Computed values

compound; system; functional; remark; shortest bond length O-Hf [Å]; longest bond length O-Hf [Å]; bond length O-Si (to the adsorbate) [Å]
bare, unpassivated (-111) surface of the monoclinic polymorph of HfO2; "surface O atom (bonded to 2 Hf, and to Si of the adsorbate; 0.1 Å above the adsorbate-free surface's top heavy atom) beside reacted Si2H6 (split into SiH3 (on O) and SiH3 (on Hf)), coverage = 0.76/nm2"; r2SCAN+rVV10; other products may be lower; 2.13; 2.22; 1.63